With DD-RSH-CAM, we obtain for Ir_{C} in 4H-SiC (substitutional site 2a, coordination number 4 with Si ligands, mean bond length at the site 1.89 Å) a distance from the Ir atom to its nearest neighbour, Si (charge +1) of 2.19 Å, a displacement of the Ir atom from the lattice site (charge +1) of 0.08 Å, a distance from the Ir atom to its nearest neighbour, Si (charge -1) of 2.22 Å and a displacement of the Ir atom from the lattice site (charge -1) of 0.55 Å.